Computed values

| compound | symmetry | method | result | experiment |
|---|---|---|---|---|
| K4U3PuO12 | Im-3m, #229 | r2SCAN+U shifted to the HSE06 gap | n_∞ 2.05; high-frequency dielectric constant ε_∞ 4.20; optical constant n at 589 nm 2.11; absorption threshold for vertical transitions at α = 1 μm⁻¹ 3.49 eV; calculated E_onset − E_g 1.29 eV; absorption threshold for vertical transitions at α = 10 μm⁻¹ 4.22 eV | - |
| IrAsSe | P213 | r2SCAN shifted to the HSE06 gap | n_∞ 3.73; high-frequency dielectric constant ε_∞ 13.9; optical constant n at 589 nm 4.29; absorption threshold for vertical transitions at α = 1 μm⁻¹ 2.53 eV; calculated E_onset − E_g 0.41 eV; absorption threshold for vertical transitions at α = 10 μm⁻¹ 2.70 eV | - |
| Rb5P4 | C2/m, #12 | r2SCAN+rVV10 shifted to the HSE06 gap | n_∞ 2.82; high-frequency dielectric constant ε_∞ 7.97; optical constant n at 589 nm 2.15; optical anisotropy Δn in the long-wavelength limit 0.828; Δn at 589 nm 0.643; absorption threshold for vertical transitions at α = 1 μm⁻¹ 0.87 eV | - |
| TlErIn2Br6 | R3, #146 | r2SCAN+rVV10 shifted to the HSE06 gap | n_∞ 2.10; high-frequency dielectric constant ε_∞ 4.42; optical constant n at 589 nm 2.21; optical anisotropy Δn in the long-wavelength limit 0.047; Δn at 589 nm 0.046; Abbe number 14 | - |
| Hf2Ni2AlBi | I-42d | r2SCAN shifted to the HSE06 gap | n_∞ 4.55; high-frequency dielectric constant ε_∞ 20.7; optical constant n at 589 nm 4.56; optical anisotropy Δn in the long-wavelength limit 0.038; Δn at 589 nm 0.218; absorption threshold for vertical transitions at α = 1 μm⁻¹ 0.88 eV | - |
| SrCu2F8 | I-4, #82 | r2SCAN shifted to the HSE06 gap | n_∞ 1.67; high-frequency dielectric constant ε_∞ 2.80; optical constant n at 589 nm 1.72; optical anisotropy Δn in the long-wavelength limit 0.212; Δn at 589 nm 0.240; Abbe number 20 | - |
| C10H10F2O4S2 | P-1, #2 | r2SCAN+rVV10 shifted to the HSE06 gap | n_∞ 1.72; high-frequency dielectric constant ε_∞ 2.95; optical constant n at 589 nm 1.75; optical anisotropy Δn in the long-wavelength limit 0.183; Δn at 589 nm 0.206; Abbe number 33 | - |
| BaSnGe3O9 | P-6c2 | r2SCAN shifted to the HSE06 gap | n_∞ 1.70; high-frequency dielectric constant ε_∞ 2.90; optical constant n at 589 nm 1.72; optical anisotropy Δn in the long-wavelength limit 0.004; Δn at 589 nm 0.004; Abbe number 49 | - |
| Tl3MoBr2Cl6 | P-1, #2 | r2SCAN+U+rVV10 shifted to the HSE06 gap | n_∞ 2.22; high-frequency dielectric constant ε_∞ 4.92; optical constant n at 589 nm 2.39; optical anisotropy Δn in the long-wavelength limit 0.249; Δn at 589 nm 0.306; absorption threshold for vertical transitions at α = 1 μm⁻¹ 1.56 eV | - |
| NaLiCO3 | P-62m, #189 | r2SCAN shifted to the HSE06 gap | n_∞ 1.51; high-frequency dielectric constant ε_∞ 2.28; optical constant n at 589 nm 1.52; optical anisotropy Δn in the long-wavelength limit 0.152; Δn at 589 nm 0.160; Abbe number 65 | NaLiCO3 (triclinic): size of the birefringence = 0.126 (single crystal, approximate) |
| C11H15BF2 | P-1, #2 | r2SCAN+rVV10 shifted to the HSE06 gap | n_∞ 1.71; high-frequency dielectric constant ε_∞ 2.94; optical constant n at 589 nm 1.75; optical anisotropy Δn in the long-wavelength limit 0.257; Δn at 589 nm 0.297; Abbe number 25 | - |
| CaMnBr4 | C2/m | r2SCAN+U+rVV10 shifted to the HSE06 gap | n_∞ 1.86; high-frequency dielectric constant ε_∞ 3.45; optical constant n at 589 nm 1.90; optical anisotropy Δn in the long-wavelength limit 0.038; Δn at 589 nm 0.042; Abbe number 32 | - |
| Rb3HoSc2Te6 | C2/m, #12 | r2SCAN+rVV10 shifted to the HSE06 gap | n_∞ 2.55; high-frequency dielectric constant ε_∞ 6.51; optical constant n at 589 nm 2.94; optical anisotropy Δn in the long-wavelength limit 0.198; Δn at 589 nm 0.429; absorption threshold for vertical transitions at α = 1 μm⁻¹ 2.41 eV | - |
| K4NaNp3O12 | Im-3m, #229 | r2SCAN shifted to the HSE06 gap | n_∞ 1.94; high-frequency dielectric constant ε_∞ 3.77; optical constant n at 589 nm 1.99; Abbe number 25; absorption threshold for vertical transitions at α = 1 μm⁻¹ 4.23 eV; calculated E_onset − E_g 1.28 eV | - |
| Ca4Sb2S | I-42d, #122 | r2SCAN+rVV10 shifted to the HSE06 gap | n_∞ 2.85; high-frequency dielectric constant ε_∞ 8.11; optical constant n at 589 nm 3.62; optical anisotropy Δn in the long-wavelength limit 0.087; Δn at 589 nm 0.255; absorption threshold for vertical transitions at α = 1 μm⁻¹ 2.03 eV | - |
| EuGdV2O8 | I-4m2, #119 | r2SCAN shifted to the HSE06 gap | n_∞ 1.95; high-frequency dielectric constant ε_∞ 3.81; optical constant n at 589 nm 1.99; optical anisotropy Δn in the long-wavelength limit 0.141; Δn at 589 nm 0.152; Abbe number 32 | - |